First-principles data

- Gd2 S3 (001) surface in Pnma, film thickness 7.5 Å: TM ionization potential (IP) 6.72 eV
- chalcopyrite AgInSe₂ (110) surface, film thickness 4.3 Å: LDA ionization potential (IP) 6.10 eV
- LaOH in R-3m, (11-20) surface, 4.0 Å film: r2SCAN ionization potential (IP) 4.74 eV
- Ge3 Si1 Sn2 (100) surface in I4̄m2, film thickness: 6.3 Å, termination: H: PBEsol ionization potential (IP) 4.48 eV